4H-silicon carbide, O in an interstitial position paired with a Ga atom occupying a Si lattice site, 4H polytype, charge 0, spin 1/2, on the quasi-cubic site of Si, about Cs symmetry, nucleus: Si with 1 O at 1.65 Å and 3 C at 1.84 to 1.85 Å, 2.63 Å from the atom with the most spin / HSE06 (remark: the isotropic part lacks core polarization) / ²⁹Si principal hyperfine coupling constant (smallest in magnitude) -52.4 MHz / intermediate-magnitude principal value of the ²⁹Si hyperfine tensor -52.5 MHz / ²⁹Si principal hyperfine coupling constant of largest magnitude -64.7 MHz
diamond cubic Si [Fd-3m], S on Si's site next to interstitial F, charge 0, spin 1/2, about Cs symmetry, nucleus: Si with 1 S at 2.31 Å and 3 Si at 2.33 to 2.36 Å, with the most spin, mean of 2 alike / HSE06 (remark: probably depends on the cell's size; sensitive to the k-mesh; the isotropic part lacks core polarization) / ²⁹Si principal hyperfine coupling constant (smallest in magnitude) -1.35 MHz / intermediate-magnitude principal value of the ²⁹Si hyperfine tensor -1.47 MHz / ²⁹Si principal hyperfine coupling constant of largest magnitude -20.6 MHz
zinc-blende Si0.5Ge0.5 [F-43m], Mn in an interstitial position, an ordered alloy, charge +1, spin 2, about C3v symmetry, nucleus: Si with 4 Ge at 2.39 to 2.40 Å, 4.61 Å from the atom with the most spin, mean of 6 alike / HSE06 (remark: the isotropic part lacks core polarization) / ²⁹Si principal hyperfine coupling constant (smallest in magnitude) -2.16 MHz / intermediate-magnitude principal value of the ²⁹Si hyperfine tensor -2.27 MHz / ²⁹Si principal hyperfine coupling constant of largest magnitude -3.10 MHz
β-silicon nitride, Ti atom occupying a Si lattice site paired with a C atom occupying a Si lattice site, charge -1, spin 1/2, about Cs symmetry, nucleus: Si with 4 N at 1.71 to 1.73 Å, 3.15 Å from the atom with the most spin / HSE06 (remark: the isotropic part lacks core polarization) / ²⁹Si principal hyperfine coupling constant (smallest in magnitude) -6.54 MHz / intermediate-magnitude principal value of the ²⁹Si hyperfine tensor -7.13 MHz / ²⁹Si principal hyperfine coupling constant of largest magnitude -9.11 MHz
alpha-quartz SiO2 [P3221], Mg on Si's site next to S on O's site, charge -1, spin 1/2, about C1 symmetry, nucleus: Si with 3 O at 1.61 Å and 1 S at 2.08 Å, 2.08 Å from the atom with the most spin / HSE06 (remark: the isotropic part lacks core polarization) / ²⁹Si principal hyperfine coupling constant (smallest in magnitude) 23.1 MHz / intermediate-magnitude principal value of the ²⁹Si hyperfine tensor 26.8 MHz / ²⁹Si principal hyperfine coupling constant of largest magnitude 27.7 MHz
sinoite (disilicon dinitride oxide), O antisite on the N site paired with a B atom occupying a Si lattice site, charge -1, spin 1/2, about C1 symmetry, nucleus: Si with 1 O at 1.64 Å, 3 N at 1.71 to 1.78 Å and 1 B at 2.27 Å, 2.27 Å from the atom with the most spin / HSE06 (remark: this charge is never the stable one; the isotropic part lacks core polarization) / ²⁹Si principal hyperfine coupling constant (smallest in magnitude) 6.79 MHz / intermediate-magnitude principal value of the ²⁹Si hyperfine tensor 7.65 MHz / ²⁹Si principal hyperfine coupling constant of largest magnitude -28.2 MHz
monoclinic ZrO2 [P21/c], Si on Zr's site next to Si on Zr's site, charge -1, spin 1/2, about C1 symmetry, nucleus: Si with 4 O at 1.64 to 1.67 Å, part of the defect, 5.87 Å from the atom with the most spin / HSE06 (remark: this charge is never the stable one; the isotropic part lacks core polarization) / ²⁹Si principal hyperfine coupling constant (smallest in magnitude) 0.06 MHz / intermediate-magnitude principal value of the ²⁹Si hyperfine tensor -0.08 MHz / ²⁹Si principal hyperfine coupling constant of largest magnitude 0.11 MHz